DFT results

formula & symmetry & system & functional & result \\
\hline
BaPdZn$_2$ & R-3m, rhombohedral & in the BaCuZn$_2$ lattice & r2SCAN & DOS within ~0.2 eV of E$_F$ 0.606 states/eV per atom; mean carrier speed at the Fermi energy 4.922 10⁵ m/s; isotropically averaged Drude plasma energy 4.822 eV; intraband plasma energy for polarisation parallel to the basal plane 5.543 eV; intraband plasma energy for polarisation parallel to the c axis 2.878 eV; ρ$_{0λ}$ averaged over transport directions 14.39 10⁻¹⁶ Ω m² \\
ZnSn & Pm-3m, cubic & - & rVV10 & DOS within ~0.2 eV of E$_F$ 0.459 states/eV per atom; mean carrier speed at the Fermi energy 13.38 10⁵ m/s \\